Calculations on ZrV2S4Se2 [P-3m1] (-0.75% biaxial strain in the (0001) plane) with r2SCAN+rVV10 yield a density of states within about 0.2 eV of the Fermi level of 0.337 states/eV per atom, a spin polarisation near the Fermi level of 84.39 %, a largest spin moment on one atom of 1.260 μB, an energy relative to the unstrained cell of 0.943 meV/atom and a mean in-plane stress, positive in tension of -1.133 GPa.
With optB88-vdW, we obtain for CaCuAl₄Ge₂ [R3̄m, rhombohedral] (at the lattice parameters of CaAuAl₄Ge₂) a density of states within about 0.2 eV of the Fermi level of 0.221 states/eV per atom.